Simulation summary

Formula & Symmetry & Case & Functional & Remark & Conduction band minimum below the vacuum level [eV] \\
\hline
orthorhombic ordered ZnS0.5Se0.5 & Pmc2_1 & (010)-oriented surface, 6.8 Å film & DFT (PBE) & - & 3.83 \\
TiAsCl & - & 2D sheet & DFT (PBEsol) & doubtful & 4.40 \\
YBi3O4Cl4 & - & 2D sheet & RPBE & doubtful & 3.81 \\
tetragonal ordered PbS0.5Se0.5 & P4/mmm & (110)-oriented surface, 6.0 Å film & TPSS & - & 2.88 \\